{"formula": "BaV3NS4", "sg": "Pmmn", "xc": "HSE", "volume [Å³ per atom]": 18.9}
{"formula": "YMoSbO₇", "sg": "P-1, no. 2", "xc": "r²SCAN+rVV10", "volume [Å³ per atom]": 12.0}